[r2SCAN meta-GGA] Cs2Au3Zn3 (R-3m): net magnetic moment μ = 0.00 μB per atom
[r2SCAN+rVV10] NOF (P212121): net magnetic moment μ = 0.00 μB per atom
[r2SCAN meta-GGA] Tl2SnCl6 (Fm-3m): net magnetic moment μ = 0.00 μB per atom
[r2SCAN+rVV10] Ru2VIn (Fm-3m): net magnetic moment μ = 0.00 μB per atom
[r2SCAN meta-GGA] AcGe (Cmcm): net magnetic moment μ = 0.00 μB per atom
[r2SCAN meta-GGA] CuAlSi2As4 (I-4): net magnetic moment μ = 0.00 μB per atom
[r2SCAN meta-GGA] YNi4As2 (P42/mnm): net magnetic moment μ = 0.00 μB per atom
[r2SCAN+rVV10] Ta6Bi2O (P-4m2): net magnetic moment μ = 0.00 μB per atom
[r2SCAN meta-GGA] Ba3HgTa2O9 (P-3m1): net magnetic moment μ = 0.00 μB per atom
[r2SCAN meta-GGA] LiCuSe (F-43m): net magnetic moment μ = 0.00 μB per atom
[r2SCAN meta-GGA] TiRu3O8 (Immm) (remark: the magnetic order is undecided): net magnetic moment μ = 0.00 μB per atom
[r2SCAN meta-GGA] MgSnVO3F3 (P21/c) (remark: the magnetic order is undecided): net magnetic moment μ = 0.22 μB per atom
[GGA-PBEsol] Cu3SiH (Pm-3m): net magnetic moment μ = 0.00 μB per atom
[r2SCAN meta-GGA] Sc5O4 (P-3m1) (remark: the magnetic order is undecided): net magnetic moment μ = 0.00 μB per atom
[GGA-PBEsol] K14Cu30Au15 (P4/mmm): net magnetic moment μ = 0.00 μB per atom
[r2SCAN+U] Fe5O8 (P43212): net magnetic moment μ = 0.31 μB per atom
[r2SCAN meta-GGA] Tm8CAs6 (Fm-3m) (remark: 4f moments left out): net magnetic moment μ = 0.07 μB per atom
[HSE06 hybrid DFT] Cu2SiS3 (Cmc21): net magnetic moment μ = 0.00 μB per atom
[r2SCAN meta-GGA] LaGdO3 (Pna21) (remark: the magnetic order is undecided): net magnetic moment μ = 0.00 μB per atom
[r2SCAN meta-GGA] MnAg3 (P4/mmm): net magnetic moment μ = 0.00 μB per atom
[HSEsol] AgGeS (P-3m1): net magnetic moment μ = 0.00 μB per atom
[r2SCAN meta-GGA] SrHfO3 (R-3c): net magnetic moment μ = 0.00 μB per atom
[r2SCAN meta-GGA] Ti3AlC2 MAX phase: net magnetic moment μ = 0.00 μB per atom
[r2SCAN meta-GGA] Ta3Mo5C4N4 (Pmm2): net magnetic moment μ = 0.00 μB per atom